DFT results

clean In0.5Ga0.5As(110) surface, recoil ejection of In from the surface, cell 1.46 nm², 0 K, In lying 0.71 Å below the highest atom (3 In-As bonds to the surface) recoiling with 6.46 eV at 25° from the outward normal, azimuth random and open, single trajectory; r2SCAN molecular dynamics; rise of the In (at 19.12 fs) 0.56 Å; rise of the In (at 37.14 fs) 1.04 Å; rise of the In (at 57.15 fs) 1.52 Å; rise of the In (at 82.14 fs) 2.08 Å; rise of the In (at 104.88 fs) 2.55 Å; rise of the In (at 129.34 fs) 3.02 Å